DFT (PBEsol) gives the point defect Mn_Ni (next to 1 Pd and 6 Te) in CoPdNi2Te6 (cobalt palladium nickel telluride) (space group R3) (on 1 of 6 sublattice sites) a DOS within ~0.4 eV of E_F of 0.658 states/eV per atom, a spin polarization P close to the Fermi level of -5.17 %, a total spin magnetic moment of the cell of 2.58 μ_B and a highest spin moment of any atom of 2.527 μ_B.